Calculated properties

Task: estimate the r²SCAN molecular dynamics result for a recoiling Ga atom in GaN (gallium mononitride) (space group P63mc) (wurtzite lattice, 4 N nearest neighbours, simulation cell of 192 atoms at 0 K, initial velocity at roughly 3° to [11-20] and 33° to the direction towards a bonded neighbour, along a line passing 0.2 Å from the Ga atom 3.2 Å in front, a single 74 eV recoil event) (remark: the pseudopotentials are a few % off in the closest collision).
Answer: kinetic energy of the primary knock-on atom at 57.84 fs 1.13 eV, kinetic energy of the primary knock-on atom at 85.84 fs 0.17 eV, kinetic energy of the primary knock-on atom at 129.03 fs 0.41 eV, kinetic energy of the primary knock-on atom at 193.81 fs 1.53 eV, kinetic energy of the primary knock-on atom at 290.8 fs 0.28 eV and kinetic energy of the primary knock-on atom at 434.26 fs 0.36 eV